Calculations on hexagonal diamond Si (P63/mmc) (-3.6% biaxial strain in the (11-20) plane) with r2SCAN yield a strain normal to the (11-20) plane of 2.037 %.
Calculations on trigonal Ba3SSe2 (No. 164) (biaxially strained by -1% in the (11-20) plane) with HSE06 yield a strain normal to the (11-20) plane of 0.746 %.
Calculations on Pd2Co3Ni2 (R3m) (-3% biaxial strain in the (11-20) plane) with PBEsol yield a strain normal to the (11-20) plane of 2.831 %.
With r2SCAN, we obtain for trigonal In3Ga3P2As4 (No. 156) (biaxially strained by +1.6% in the (11-20) plane) a strain normal to the (11-20) plane of -0.909 %.
Calculations on trigonal CV2 (No. 164) (biaxially strained by -1% in the (11-20) plane) with r2SCAN yield a strain normal to the (11-20) plane of 0.563 %.
With r2SCAN, we obtain for trigonal LaHfSbO6 (No. 149) (biaxially strained by +0.5% in the (11-20) plane) a strain normal to the (11-20) plane of -0.446 %.
Calculations on Ti2GaC MAX phase (biaxially strained by -1.5% in the (11-20) plane) with r2SCAN yield a strain normal to the (11-20) plane of 0.708 %.
With HSE06, we obtain for rhombohedral In4AlP4As (No. 160) (biaxially strained by +1% in the (11-20) plane) a strain normal to the (11-20) plane of -0.637 %.
With HSE06, we obtain for delafossite AgInO2 (R-3m) (-3% biaxial strain in the (11-20) plane) a strain normal to the (11-20) plane of 2.884 %.
Calculations on trigonal Ni4Cu5Sn3 (No. 156) (biaxially strained by +0.5% in the (11-20) plane) with r2SCAN yield a strain normal to the (11-20) plane of -0.486 %.
With r2SCAN, we obtain for Pt2NiSi3 (R3m) (-3% biaxial strain in the (11-20) plane) a strain normal to the (11-20) plane of 4.345 %.
With r2SCAN, we obtain for hexagonal Hf3CdC2 (No. 194) (biaxially strained by +1.6% in the (11-20) plane) a strain normal to the (11-20) plane of -0.719 %.
Calculations on CoNi3Si4 (R3) (+1% biaxial strain in the (11-20) plane) with r2SCAN yield a strain normal to the (11-20) plane of -0.948 %.
With HSE06, we obtain for trigonal Pb5CdSe3Te3 (No. 156) (biaxially strained by -3% in the (11-20) plane) a strain normal to the (11-20) plane of 3.412 %.
Calculations on TiS (P-6m2) (+0.8% biaxial strain in the (11-20) plane) with r2SCAN yield a strain normal to the (11-20) plane of -0.546 %.
Calculations on h-WO3 (No. 191) (biaxially strained by +2% in the (11-20) plane) with HSE06 yield a strain normal to the (11-20) plane of -0.614 %.